Computed values

Calculations on an O atom (bonded to 3 In and 1 Zn; 3.42 Å from the defect) at an O vacancy holding one H (charge -1; as H on metal; the missing O was bonded to 1 In, 1 Ga and 1 Zn; nearest metals Ga at 1.7 Å, Zn at 1.9 Å, Zn at 2.9 Å, In at 3.2 Å and In at 3.6 Å) in InGaZnO4 in a low-density amorphous state at 5.24 g/cm³ with DFT-r2SCAN (remark: not checked against measurements; a learned potential made the glass; it may ionize in a larger cell; metals trap two of the electrons, and in HSE06 such forms are almost never as stable as charge +1; without the cell's charged background, about 0.2 eV higher per unit of positive charge; with the core hole its sign may differ) yield an initial-state ΔBE(O 1s) vs. the O mean in the defect-free film of 0.01 eV and an initial-state oxygen 1s core-electron binding energy minus that of the same atom without the defect of 0.02 eV.